Simulation summary

triclinic GaSiO3 (P1, no. 1)
functional: r2SCAN+rVV10
E_form: -2.43 eV per atom